Computed values

[r2SCAN+rVV10] C6H8AgN3O2 (#4): electron mass (along b) = 1.8 m_e, electron mass (at 4° from a) = 3.2 m_e, electron mass (at 4° from the normal to the ab plane) = 25 m_e
[r²SCAN] Ni2YLa (#26): electrons per atom (filled shells, Ni 3d) = 8.9, band centre from the Fermi level (filled shells, Ni 3d) = -1.77 eV
[r²SCAN] Cu2RuLa2 (#12): reflectance (450 nm) = 55 %, reflectance (550 nm) = 57 %, reflectance (633 nm) = 57 %, reflectance (650 nm) = 57 %
[r²SCAN] AmLi5O6 (#12): mean Bader charge (Li) = 0.90 e, mean Bader charge (Am) = 2.53 e, mean Bader charge (O) = -1.17 e